When orthorhombic KNiPO4·H2O (Pmn21) is calculated with r²SCAN+rVV10, the density is 3.34 g/cc, the energy relative to the most stable decomposition products is -18 meV/atom and the cohesive energy Ec is 4.69 eV/atom.